Simulation summary

## AlH3(N(CH3)3)* on Al-terminated RuAl(100)
rev-vdW-DF2 results
shortest bond from adsorbate Al to surface Al: 2.60 angstrom
nearest surface Ru distance from adsorbate Al: 2.62 angstrom
nearest surface Al distance from adsorbate H: 1.76 angstrom
intra-adsorbate Al–N bond length: 2.13 angstrom
maximum C–N bond distance in the adsorbate: 1.49 angstrom
maximum Al–H bond distance in the adsorbate: 1.81 angstrom

## Al(MeCp)I adsorbed on Al/Sc-terminated Al3Sc(111)
rev-vdW-DF2 results
remark: an adsorbate has partly split
shortest bond from adsorbate Al to surface Al: 2.69 angstrom
nearest surface Sc distance from adsorbate Al: 3.00 angstrom
nearest surface Sc distance from adsorbate I: 2.95 angstrom
nearest surface Al distance from adsorbate I: 3.10 angstrom
maximum Al–C bond distance in the adsorbate: 2.40 angstrom
longest intra-adsorbate C-C bond length: 1.50 angstrom

## AlH(CH3) on the Al-terminated (110) surface of Al3Ta
rev-vdW-DF2 results
shortest bond from adsorbate Al to surface Al: 2.63 angstrom
nearest surface Ta distance from adsorbate Al: 2.69 angstrom
nearest surface Al distance from adsorbate H: 1.74 angstrom
intra-adsorbate Al–C bond length: 1.97 angstrom
intra-adsorbate C–H bond length: 1.10 angstrom
intra-adsorbate Al–H bond length: 1.80 angstrom